- orthorhombic CaH2, (010) surface, 5.4 Å thin film: DFT (r2SCAN) EA 0.85 eV
- LaY2LuO6 [P3m1], (11-20) surface, 5.5 Å film: RPBE EA 0.56 eV